First-principles data

| formula | symmetry | system | theory | electronic density of states near the Fermi level (within about 0.2 eV) [states/eV per atom] | near-E_F spin polarization [%] | largest local magnetic moment (spin contribution) [μ_B] | strain-induced change in total energy [meV per atom] |
|---|---|---|---|---|---|---|---|
| Co3NiCu | R3m | +1.6% uniaxial strain along [0001] | PBEsol | 0.905 | -65.08 | 1.712 | 2.485 |